First-principles data

[r2SCAN+rVV10] monoclinic (P21/c) HfO2 with S on 6.25% of the anion sites, unstrained Hf32O60S4 supercell (remark: not checked against measurements): mean optical dielectric constant = 5.03
[r²SCAN] monoclinic (P21/c) Hf0.5Zr0.5O2 with C on 3.12% of the anion sites and compensating vacancies on 3.12% of the O sites, stress-free, one quasi-random Hf16Zr16C2O60 cell (remark: not checked against measurements): mean optical dielectric constant = 4.93
[r2SCAN+rVV10] Sr/Ta co-substituted Hf0.5Zr0.5O2 (monoclinic, P21/c) with cation fractions of 3.12% and 6.25%, respectively, unstressed, disorder represented by a single Zr15Hf14Ta2SrO64 quasirandom cell (remark: not checked against measurements): mean optical dielectric constant = 4.77
[HSE06] P42/nmc tetragonal ZrO2 containing 3.12% calcium and 3.12% tungsten on the metal sites, unstressed, disorder represented by a single Zr30CaWO64 quasirandom cell (remark: not checked against measurements): mean optical dielectric constant = 4.69
[HSE06] monoclinic (P21/c) Hf0.5Zr0.5O2 with Mg on 6.25% of the cation sites and Ta on 12.5% of the cation sites, stress-free, one quasi-random Hf13Zr13Ta4Mg2O64 cell (remark: not checked against measurements): mean optical dielectric constant = 4.40
[HSE06] tetragonal (P42/nmc) Hf0.5Zr0.5O2 with Ta on 12.5% of the cation sites and N on 6.25% of the anion sites, stress-free, one quasi-random Hf14Zr14Ta4O60N4 cell (remark: not checked against measurements; the tetragonal cell is distorted, and is tetragonal only on average): mean optical dielectric constant = 4.83
[r²SCAN] tetragonal (P42/nmc) Hf0.5Zr0.5O2 with Sc on 3.12% of the cation sites and F on 1.56% of the anion sites, stress-free, one quasi-random Zr16Hf15ScO63F cell (remark: not checked against measurements): mean optical dielectric constant = 4.87
[LDA] t-phase Hf0.5Zr0.5O2 (space group P42/nmc) with 12.5 cation% Ti, lattice-matched to the polar phase's (001) plane under -2% biaxial strain, own minimum-energy orientation, cation disorder from a single Hf14Zr14Ti4O64 SQS (remark: not checked against measurements; the tetragonal cell is distorted, and is tetragonal only on average): mean optical dielectric constant = 5.52
[PBEsol] polar Pca2₁ phase of ZrO2 with 9.38 cat.% Ga and 9.38 cat.% V, unstressed, disorder represented by a single Zr26Ga3V3O64 quasirandom cell (remark: not checked against measurements): mean optical dielectric constant = 5.75
[r²SCAN] t-phase (P42/nmc) Hf0.5Zr0.5O2 with Gd and Ge dopants on 6.25% and 3.12% of the cation sites and compensating vacancies on 1.56% of the O sublattice, unstressed, disorder represented by a single Zr15Hf14Gd2GeO63 quasirandom cell (remark: not checked against measurements): mean optical dielectric constant = 4.83
[r2SCAN+rVV10] tetragonal (P42/nmc) ZrO2 with V on 6.25% of the cation sites and N on 3.12% of the anion sites, stress-free, one quasi-random Zr30V2O62N2 cell (remark: not checked against measurements): mean optical dielectric constant = 5.30
[r²SCAN] polar orthorhombic (Pca21) Hf0.5Zr0.5O2 with Sc on 6.25% of the cation sites and H on 3.12% of the anion sites, unstressed, disorder represented by a single Hf15Zr15Sc2O62H2 quasirandom cell (remark: not checked against measurements): mean optical dielectric constant = 4.88